Ba3P2S8 (R-3m) was studied in r2SCAN+rVV10 shifted to the HSE06 gap, where its n⊥c (λ = 589 nm) equals 2.40 and its index of refraction for c-polarized light (589 nm) equals 2.36.
Within r2SCAN, YSc2Ru3 (P4/mmm) is found to have a formation energy from the elements of -0.45 eV atom⁻¹.